When V5Ge3 in P63/mcm is calculated with r2SCAN+rVV10 (remark: the magnetic order is undecided), the net magnetic moment μ is 0.19 Bohr magnetons per atom.
When MnZn$_{15}$Ge$_{16}$P$_{32}$ in I$\bar{4}$, #82 is calculated with r2SCAN (remark: the magnetic order is undecided), the net magnetic moment μ is 0.08 Bohr magnetons per atom.
We ran r2SCANh on HfNiGe in Pnma, #62 and found that its net magnetic moment μ is 0.00 Bohr magnetons per atom.
We ran r2SCAN on MnP-type FeAs in Pnma and found that its net magnetic moment μ is 0.00 Bohr magnetons per atom.
When ScSeBr in Pmmn, #59 is calculated with rev-vdW-DF2, the net magnetic moment μ is 0.00 Bohr magnetons per atom.
We ran BEEF-vdW on Ca2PdIn8 in P4/mmm and found that its net magnetic moment μ is 0.00 Bohr magnetons per atom.
We ran r2SCAN+rVV10 on BaAl2Sb2O7 in R32 and found that its net magnetic moment μ is 0.00 Bohr magnetons per atom.
We ran r2SCAN+rVV10 on Er$_2$NBr$_2$ in P$\bar{3}$m1, #164 (remark: 4f moments left out) and found that its net magnetic moment μ is 0.00 Bohr magnetons per atom.
When Sm3GaO6 in Cmc21 is calculated with r2SCAN+rVV10 (remark: 4f moments left out), the net magnetic moment μ is 0.00 Bohr magnetons per atom.
When NaBa7Sr8(O2)16 in P1 is calculated with r2SCAN0 (remark: the magnetic order is undecided), the net magnetic moment μ is 0.02 Bohr magnetons per atom.
We ran LDA on Zr4Ni3Ir in Pmm2 and found that its net magnetic moment μ is 0.00 Bohr magnetons per atom.
When Rb2K2OI2 in I4/mmm is calculated with r2SCAN+rVV10, the net magnetic moment μ is 0.00 Bohr magnetons per atom.
When Li60Ta11AsO60 in C2/m is calculated with r2SCAN, the net magnetic moment μ is 0.00 Bohr magnetons per atom.
When LiGe$_2$N$_3$ in Cmc2$_1$, #36 is calculated with HSE06, the net magnetic moment μ is 0.00 Bohr magnetons per atom.
When Ga$_2$Se$_5$ in Cc, #9 is calculated with optB86b-vdW, the net magnetic moment μ is 0.00 Bohr magnetons per atom.
When Ba$_3$GaN$_3$ in P6$_3$/m, #176 is calculated with r2SCAN, the net magnetic moment μ is 0.00 Bohr magnetons per atom.
When Fe$_2$Ni$_5$ in C2/c, #15 is calculated with r2SCAN, the net magnetic moment μ is 1.37 Bohr magnetons per atom.
When K2CuAsSe4 in Fddd is calculated with r2SCAN, the net magnetic moment μ is 0.00 Bohr magnetons per atom.
We ran r2SCAN+U on Tl$_2$Mn$_3$F$_8$ in C2/m, #12 (remark: the magnetic order is undecided) and found that its net magnetic moment μ is 1.15 Bohr magnetons per atom.
When ZnInPS in R3m is calculated with HSE06+D3, the net magnetic moment μ is 0.00 Bohr magnetons per atom.
We ran r2SCAN+D4 on Sb$_3$Te$_2$ in C2/m, #12 and found that its net magnetic moment μ is 0.00 Bohr magnetons per atom.
When pyrochlore In$_2$Ir$_2$O$_7$ is calculated with r2SCAN, the net magnetic moment μ is 0.18 Bohr magnetons per atom.
When Sc$_3$Ga$_2$Ge$_3$ in Cmcm, #63 is calculated with r2SCAN, the net magnetic moment μ is 0.00 Bohr magnetons per atom.
We ran r2SCAN+rVV10 on Cu$_2$CdSiSeS$_3$ in Cm, #8 and found that its net magnetic moment μ is 0.00 Bohr magnetons per atom.
When Ta$_{13}$W$_3$ in Pm$\bar{3}$m, #221 is calculated with r2SCAN, the net magnetic moment μ is 0.00 Bohr magnetons per atom.
When Sc$_4$BS$_3$ in Cmmm, #65 is calculated with r2SCAN+rVV10, the net magnetic moment μ is 0.00 Bohr magnetons per atom.
When RbV$_5$Se$_8$ in C2/m, #12 is calculated with r2SCAN+rVV10 (remark: the magnetic order is undecided), the net magnetic moment μ is 0.14 Bohr magnetons per atom.
When BiICl$_2$ in C2/m, #12 is calculated with r2SCAN+rVV10, the net magnetic moment μ is 0.00 Bohr magnetons per atom.
We ran r2SCAN on Sb2F7 in P21/m and found that its net magnetic moment μ is 0.00 Bohr magnetons per atom.
When Hf$_3$Cu$_4$Si$_2$ in P$\bar{6}$2m, #189 is calculated with PBEsol, the net magnetic moment μ is 0.00 Bohr magnetons per atom.
When beta-silver metavanadate in Cm, #8 is calculated with r2SCAN+rVV10, the net magnetic moment μ is 0.00 Bohr magnetons per atom.
When PtICl in P-1 is calculated with r2SCAN+rVV10, the net magnetic moment μ is 0.00 Bohr magnetons per atom.